Computed values

compound & case & method & remark & result \\
\hline
amorphous In-Ga-Zn oxide (In:Ga:Zn = 2:1:2) & O atom (bonded to 2 In, 1 Ga and 1 Zn; 3.13 Å from the defect) at an O vacancy holding one H (charge -1; as H on metal; the missing O was bonded to 3 In and 1 Ga; nearest metals Ga at 1.6 Å, In at 2.2 Å, In at 2.4 Å, In at 2.5 Å and Ga at 3.4 Å) & HSE06 on r2SCAN geometries & such values missed their lab check; a learned potential made the glass; the structure isn't a minimum in HSE06; it may ionize in a larger cell; metals trap two of the electrons, and in HSE06 such forms are almost never as stable as charge +1 & quadrupole coupling C_Q of ¹⁷O -2.80 MHz \\
amorphous gallium-zinc oxide (1:1 Ga:Zn) & O atom (bonded to 3 Zn; 2.93 Å from the defect) at an O vacancy holding one H (charge +1; as H on metal; the missing O was bonded to 1 Ga and 3 Zn; nearest metals Zn at 1.7 Å, Zn at 1.8 Å, Zn at 2.6 Å, Ga at 3.2 Å and Ga at 3.2 Å) & r²SCAN & such values missed their lab check; a learned potential made the glass; includes a lasting rearrangement of the glass & quadrupole coupling C_Q of ¹⁷O 4.53 MHz; field-gradient asymmetry η 0.38 \\